First-principles data

formula, case, functional, remark, result
a free-standing (112) film of 8 cation layers cut from tetragonal (P42/nmc) ZrO2, "indexed on a 3.6 × 3.6 × 5.2 Å cell, with 1 × (O replaced by 2 Cl) on each face per 37 Å² cell", r2SCAN+rVV10, not checked against measurements; the bare film is only metastable; it may have no barrier to the lower form; only metastable, "energy of the exchange reaction between the bare film and HCl, evolving H2O, per O replaced by 2 Cl (negative if exothermic) -2.827 eV; ΔIP vs. bare film (bulk VBM reference, mean of both surfaces) 2.07 eV"
isolated slab with 3 metal-atom layers built from bulk P42/nmc Hf0.5Zr0.5O2 in the (101) orientation, "3.6 x 3.6 x 5.2 Å reference cell for hkl, interleaved Hf and Zr planes, top and bottom surfaces each with 4 H2O adsorbed per 45 Å² cell", r2SCAN+rVV10, this method missed its lab check; the bare film is only metastable; it may have no barrier to the lower form; only metastable, binding energy per adsorbed H2O relative to the pristine film (negative for favorable binding) -1.263 eV
isolated slab with 5 metal-atom layers built from bulk P42/nmc HfO2 in the (101) orientation, "indexed with a = 3.6 Å, b = 3.6 Å, c = 5.2 Å, coverage of 1 HCl per 45 Å² on each surface", PBEsol on r2SCAN+rVV10 geometries, not checked against measurements; the bare film is only metastable, binding energy per adsorbed HCl relative to the pristine film (negative for favorable binding) -1.962 eV